Calculated properties

With DFT-r2SCAN, we obtain for Zn3Zr2TiN6 (space group C2/m) a mass density of 6.306 g/cc, a unit cell dimension a of 5.435 Å, a b of 9.765 Å, a lattice parameter c of 5.169 Å, a ∠(a, c) of the conventional cell of 101.4 ° and a Zn-site bond length averaged over the 6 nearest neighbours of 2.328 Å.
Calculations on Fr2NbSeI5 (space group I4mm) with DFT-r2SCAN yield a mass density of 5.226 g/cc, a mean nearest-neighbour distance of 3.020 Å, a unit cell dimension a of 8.183 Å, a lattice parameter c of 11.88 Å and a nearest-neighbor distance averaged over I atoms of 2.872 Å.
Calculations on Pb3Bi2S6 (space group R-3m) with r²SCAN+rVV10 yield a mass density of 7.115 g/cc, a mean nearest-neighbour distance of 2.869 Å, a unit cell dimension a of 4.107 Å, a lattice parameter c of 59.04 Å and an average distance from the S site to its first coordination shell of 2.918 Å. In experiments on Pb3Bi2S6 (lillianite, orthorhombic, Cmcm), the density is 7.125 g/cm³ (single crystal, calculated from the cell, synthetic, at 0.1 MPa, X-ray diffraction).
With DFT-r2SCAN, we obtain for ordered Mg0.5Zn0.5S (space group P-4m2) a mass density of 3.036 g/cc, a mean nearest-neighbour distance of 2.372 Å, a unit cell dimension a of 3.896 Å, a lattice parameter c of 5.541 Å and a minimum pair distance r_min around Zn sites of 2.352 Å.